compound	symmetry	system	method	lowest optical phonon at the zone centre (negative if imaginary) [cm⁻¹]
CsH<sub>3</sub>Sr	Pm-3m	+2% strain along [001], no Poisson relaxation	PET-OMat-S (machine-learned potential)	53.70